Computed values

formula; symmetry; theory; result; experiment
LiH₃As₂O₇; C2/m; r2SCAN meta-GGA; "density 3.38 g/cm³; energy above competing phases -13 meV/atom; cohesive energy 4.00 eV/atom"; -
AgInSnS₄; Imma; r2SCAN meta-GGA; "density 4.92 g/cm³; energy above competing phases -22 meV/atom; cohesive energy 3.47 eV/atom"; AgInSnS4 (cubic, Fd-3m): density 4.91 g/cm³
rock-salt TiC; -; r2SCAN meta-GGA; "density 4.91 g/cm³; energy above competing phases -47 meV/atom; cohesive energy 7.12 eV/atom; states at Fermi level 0.13 per eV per atom"; density 4.94 g/cm³ (theoretical density), cohesive energy 328 kcal/mol
zincblende MgS; -; r2SCAN meta-GGA; "density 2.06 g/cm³; energy above competing phases 31 meV/atom; cohesive energy 3.98 eV/atom"; MgS (Fm-3m): density 2.68 g/cm³ (pycnometry), cohesive energy 739 kJ/mol (heats of formation)